r2SCAN+rVV10 run on P63/mmc WSe2(0001) on R-3m CuInO2(11-20) finished: work of separation W_sep = 0.53 J m⁻², smallest cross-interface atomic separation = 2.81 angstrom, interfacial dipole energy = -0.21 eV
r2SCAN with HSE06 band edges run on Fe3Ta on amorphous ZrO2 (remark: a learned potential made the glass; doubtful) finished: barrier height ΦBp = 3.891 eV
r2SCAN+rVV10 run on I4/mmm Mn2Au(001) on I41/a AgTcO4(001) (remark: this method failed a lab check: work of separation) finished: work of separation W_sep = 3.25 J m⁻²
r2SCAN+rVV10 with HSE06 band edges run on rhombohedral RbTmO2 (10-14) on top of hexagonal CdS (11-20) (remark: 4f levels left out) finished: Ev(film) - Ev(substrate) = 0.50 eV, Ec(film) - Ec(substrate) = 3.42 eV
r2SCAN+rVV10 run on Li3PO4 (010) with a Co (0001) overlayer finished: interlayer distance at the interface = 2.43 angstrom
r2SCAN+rVV10 with dielectric-dependent hybrid r2SCAN band edges run on tetragonal ZnSnSb2 (110) on top of tetragonal HgCdTe2 (112) [zincblende (110)], fit 4 (remark: not checked against measurements) finished: Ev(film) - Ev(substrate) = 0.47 eV, Ec(film) - Ec(substrate) = 0.29 eV
r2SCAN+rVV10 run on WTeSe on Mo0.25W0.75Se2 finished: interfacial binding energy (Eb) = 17.49 meV Å⁻², van der Waals gap = 3.536 angstrom, interface dipole potential step = 0.015 eV
r2SCAN+rVV10 with HSE06 band edges run on tetragonal Cu2ZnGeS4 (001) on top of cubic ZnS (100) finished: Ev(film) - Ev(substrate) = 0.14 eV, Ec(film) - Ec(substrate) = -1.60 eV
r²SCAN run on YB2/6H-SiC (0001) Schottky contact finished: interfacial energy = 1.65 J m⁻²
r²SCAN run on crystalline HfZr electrode on a-Al2O3, with 4.5 interfacial O atoms per nm² (remark: a learned potential made the glass) finished: vacuum work function of the separated metal slab = 3.914 eV, rigid work of separation = 2.619 J m⁻²
r2SCAN+rVV10 with HSE06 band edges run on rhombohedral Ge4As2Te7 (0001) with a cubic CuAu3 (111) overlayer (remark: this method failed a lab check: a barrier's change between two metals on one substrate) finished: barrier height ΦBp = 0.06 eV
r²SCAN run on ZrGa2/H-terminated diamond (110) Schottky contact finished: interfacial energy = 0.51 J m⁻²